1. ErZn11Al in C2/m, monoclinic: r²SCAN volume 15 A^3/atom
2. Co3Ge4 in C2/m, monoclinic, (20-1) slab, outermost layer Ge, subsurface Ge and Co: r²SCAN work function Φ 4.5 eV